{"formula": "Be2CuGaS4", "sg": "No. 121", "xc": "r²SCAN", "electrons' distance to the next band at their edge [eV]": 0.15, "holes' least distance to the next band, among the states near their edge [eV]": 0.00, "hole mass in the lightest direction [mₑ]": 0.93, "hole mass in the heaviest direction [mₑ]": 1.11, "distance from the holes' edge to the other spin's [eV]": 0.00, "holes' distance to the next band at their edge [eV]": 0.00}
{"formula": "BeO2Zn", "sg": "No. 33", "xc": "r2SCAN+rVV10", "electrons' distance to the next band at their edge [eV]": 3.65, "holes' least distance to the next band, among the states near their edge [eV]": 0.00, "hole mass in the lightest direction [mₑ]": 1.41, "hole mass in the heaviest direction [mₑ]": 3.78, "distance from the holes' edge to the other spin's [eV]": 0.00, "holes' distance to the next band at their edge [eV]": 0.05}
{"formula": "MoO6Sc2", "sg": "No. 136", "xc": "r2SCAN+rVV10", "electrons' distance to the next band at their edge [eV]": 0.02, "holes' least distance to the next band, among the states near their edge [eV]": 0.26, "hole mass in the lightest direction [mₑ]": 1.99, "hole mass in the heaviest direction [mₑ]": 2.39, "distance from the holes' edge to the other spin's [eV]": 0.00, "holes' distance to the next band at their edge [eV]": 0.58}
{"formula": "lithium silicofluoride (Li2SiF6)", "sg": "No. 150", "xc": "r2SCAN+rVV10", "electrons' distance to the next band at their edge [eV]": 2.45, "holes' least distance to the next band, among the states near their edge [eV]": 0.00, "hole mass in the lightest direction [mₑ]": 17.23, "hole mass in the heaviest direction [mₑ]": 18.9, "distance from the holes' edge to the other spin's [eV]": 0.00, "holes' distance to the next band at their edge [eV]": 0.04}
{"formula": "monoclinic lanthanum orthotantalate", "sg": "No. 14", "xc": "r2SCAN+rVV10", "electrons' distance to the next band at their edge [eV]": 0.31, "holes' least distance to the next band, among the states near their edge [eV]": 0.00, "hole mass in the lightest direction [mₑ]": 2.64, "hole mass in the heaviest direction [mₑ]": 4.03, "distance from the holes' edge to the other spin's [eV]": 0.00, "holes' distance to the next band at their edge [eV]": 0.14}
{"formula": "GaO3Sc", "sg": "No. 12", "xc": "r2SCAN+rVV10", "electrons' distance to the next band at their edge [eV]": 0.57, "holes' least distance to the next band, among the states near their edge [eV]": 0.21, "hole mass in the lightest direction [mₑ]": 1.40, "hole mass in the heaviest direction [mₑ]": 9.64, "distance from the holes' edge to the other spin's [eV]": 0.00, "holes' distance to the next band at their edge [eV]": 0.27}
{"formula": "CaO9Sr2Ti3", "sg": "No. 123", "xc": "r2SCAN+rVV10", "electrons' distance to the next band at their edge [eV]": 0.00, "holes' least distance to the next band, among the states near their edge [eV]": 0.00, "hole mass in the lightest direction [mₑ]": 1.84, "hole mass in the heaviest direction [mₑ]": 1.87, "distance from the holes' edge to the other spin's [eV]": 0.00, "holes' distance to the next band at their edge [eV]": 0.00}
{"formula": "AlGa2InO6", "sg": "No. 8", "xc": "r²SCAN", "electrons' distance to the next band at their edge [eV]": 3.41, "holes' least distance to the next band, among the states near their edge [eV]": 0.18, "hole mass in the lightest direction [mₑ]": 3.35, "hole mass in the heaviest direction [mₑ]": 3.42, "distance from the holes' edge to the other spin's [eV]": 0.00, "holes' distance to the next band at their edge [eV]": 0.35}